Simulation summary

With PBEsol, we obtain for Ba2CdP2 in Ibam a V/N of 30 A^3/atom. Calculations on a neutral Sn monovacancy (site 2 of 2) in CaSn3Se4 in Cmmm (32-atom cell, chemical potentials of the pure elements) with HSE06 (remark: doubtful: it includes the strain energy of another functional's geometry) yield an E_f of 1.1 eV. Calculations on W3S2Te2Se2 in Imm2 with MS-PBEl (remark: doubtful: it includes the strain energy of another functional's geometry) yield a formation enthalpy of -0.4 eV/atom. With HISS, we obtain for the (010) surface of Co2P2O7 in P21/c (4.8 Å film) (remark: not the ground state) a magnetic moment of 0.5 μ_B/atom.